formula & space group & system & theory & remark & result \\
\hline
Ge$_{2}$Al$_{2}$Te$_{5}$ & No. 164 & on the lattice of Ge2Ga2Te5 & DFT (LDA) & doubtful & density of states within about 0.2 eV of the Fermi level 0.136 states/eV per atom \\
HgSnSeTe & P4/mmm & - & DFT-PBE & - & density of states within about 0.2 eV of the Fermi level 0.343 states/eV per atom; mean Fermi velocity 7.071 10⁵ m/s \\
La$_{2}$MnVO$_{6}$ & No. 123 & - & DFT-PBE & - & density of states within about 0.2 eV of the Fermi level 0.428 states/eV per atom; spin polarisation near the Fermi level 25.20 %; largest spin moment on one atom 3.125 μB \\
ε-FeSi-type NiSi & - & +1.2% uniaxial strain along [111] & DFT-PBEsol & - & density of states within about 0.2 eV of the Fermi level 0.335 states/eV per atom; energy relative to the unstrained cell 0.951 meV/atom; uniaxial stress, positive in tension 2.324 GPa \\